formula  space group  method  remark  result
amorphous Fe76B14Nb10  -  r²SCAN  a learned potential made the glass; the density missed its lab check  Young's modulus 135.509 GPa; mean coordination by solid-angle shells 12.275; mean bond length by solid-angle shells 2.549 Å
a-Fe74B20Al6  -  r²SCAN  a learned potential made the glass  Young's modulus 173.853 GPa
a-Co84Ta16  -  r²SCAN  a learned potential made the glass; the density missed its lab check  Young's modulus 147.034 GPa; mean coordination by solid-angle shells 12.495; mean bond length by solid-angle shells 2.575 Å
amorphous Fe55B33Zr12  -  r²SCAN  a learned potential made the glass; the density missed its lab check  Young's modulus 170.839 GPa; mean coordination by solid-angle shells 11.475; mean bond length by solid-angle shells 2.469 Å
amorphous Ni68Si27W5  -  r²SCAN  a learned potential made the glass  Young's modulus 141.039 GPa
Sc2Fe  I4/mmm, no. 139  r²SCAN  -  Young's modulus 105 GPa
amorphous Fe55B19Al17C9  -  r²SCAN  a learned potential made the glass  Young's modulus 162.915 GPa
a-Fe72Si12Zr11Ga5  -  r²SCAN  a learned potential made the glass; the density missed its lab check  Young's modulus 123.292 GPa; mean coordination by solid-angle shells 12.435; mean bond length by solid-angle shells 2.655 Å
a-Fe70B18Si7P5  -  r²SCAN  a learned potential made the glass  Young's modulus 167.442 GPa
amorphous Zr64Si36  -  r²SCAN  a learned potential made the glass  Young's modulus 116.255 GPa
amorphous Fe81P19  -  r²SCAN  a learned potential made the glass  Young's modulus 127.157 GPa
a-Fe76B24  -  r²SCAN  a learned potential made the glass  Young's modulus 162.061 GPa
a-Fe76B14Zr10  -  r²SCAN  a learned potential made the glass; the density missed its lab check  Young's modulus 132.244 GPa; mean coordination by solid-angle shells 12.270; mean bond length by solid-angle shells 2.572 Å
a-Zr53Cu26Al21  -  r²SCAN  a learned potential made the glass; the density missed its lab check  Young's modulus 73.958 GPa; mean coordination by solid-angle shells 12.117; mean bond length by solid-angle shells 2.977 Å
amorphous Fe43Co32B25  -  r²SCAN  a learned potential made the glass  Young's modulus 182.313 GPa
a-Mo74Al26  -  r²SCAN  a learned potential made the glass  Young's modulus 138.493 GPa
a-Zr51Mo35Ni14  -  r²SCAN  a learned potential made the glass  Young's modulus 74.026 GPa
a-Ti61Si27P12  -  r²SCAN  a learned potential made the glass  Young's modulus 143.929 GPa
a-Zr65W14Cu12Si9  -  r²SCAN  a learned potential made the glass  Young's modulus 79.381 GPa
a-Ni67W17Zr16  -  r²SCAN  a learned potential made the glass; the density missed its lab check  Young's modulus 124.678 GPa; mean coordination by solid-angle shells 12.033; mean bond length by solid-angle shells 2.679 Å
a-Co71B29  -  r²SCAN  a learned potential made the glass  Young's modulus 181.179 GPa
amorphous Ni68Y17Ta8La7  -  r²SCAN  a learned potential made the glass; the density missed its lab check  Young's modulus 71.869 GPa; mean coordination by solid-angle shells 11.393; mean bond length by solid-angle shells 2.765 Å
amorphous Fe77B14Ni9  -  r²SCAN  a learned potential made the glass  Young's modulus 148.275 GPa
a-Co68B32  -  r²SCAN  a learned potential made the glass  Young's modulus 182.437 GPa